First-principles data

Compound  System  Theory  Remark  Result
distorted form of the adsorbate-free c-TaN(100) surface  surface Ta atom (bonded to 5 N, and to 2 C of the adsorbate; 0.7 Å below the adsorbate-free surface's top heavy atom) beside intact adsorbed CoCp2, 0.65 nm⁻² coverage  r2SCAN ΔSCF on r2SCAN+rVV10 geometries  its lab check passed, but had no case like this; the thin slab distorts; the surface is metastable, as it has a lower form; partly dissociated, with a bond stretched by over 18%; the slab is probably too thin, so it may be 0.4 eV off  Ta 4f7/2 binding energy shift relative to the substrate peak -0.08 eV; Ta 4f7/2 core-level shift excluding final-state screening, relative to the same line of the substrate -0.16 eV; final-state (screening) contribution to the Ta 4f7/2 binding energy shift from the substrate line 0.08 eV
amorphous HfO2 with a surface fluorine density of 6.7 nm⁻²  Ta atom (bonded to 5 Cl, and to F of the surface) of intact adsorbed TaCl5, 0.84 nm⁻² coverage  r2SCAN ΔSCF on r2SCAN+rVV10 geometries  not checked against measurements; one small patch, and a learned potential made the glass; the surface is metastable, as it has a lower form; less sure, as electrons probably drifted into a level that the hole pulls down; less sure for a transition metal in a compound  ΔBE(Ta 4f7/2) vs. gas-phase TaCl5 (reference Ta bonded to 5 Cl) -0.26 eV; electronic relaxation part of the tantalum 4f7/2 XPS shift, referenced to Ta attached to 5 Cl in TaCl5 vapour -1.24 eV
clean (10-10) surface of GaN  Ta atom (bonded to 5 Cl, and to 2 N of the surface) of intact adsorbed TaCl5, 1.01 nm⁻² coverage  r2SCAN ΔSCF on r2SCAN+rVV10 geometries  not checked against measurements; partly dissociated, with a bond stretched by over 18%; less sure, as electrons probably drifted into a level that the hole pulls down; less sure for a transition metal in a compound  ΔBE(Ta 4f7/2) vs. gas-phase TaCl5 (reference Ta bonded to 5 Cl) -2.48 eV; electronic relaxation part of the tantalum 4f7/2 XPS shift, referenced to Ta attached to 5 Cl in TaCl5 vapour -1.98 eV
TiO2(101) (anatase, clean surface)  Ta atom (bonded to 5 Cl, and to O of the surface) of intact adsorbed TaCl5, 0.86 nm⁻² coverage  HSE06 ΔSCF on r2SCAN+rVV10 geometries  not checked against measurements; less sure for a transition metal in a compound  ΔBE(Ta 4f7/2) vs. gas-phase TaCl5 (reference Ta bonded to 5 Cl) -1.48 eV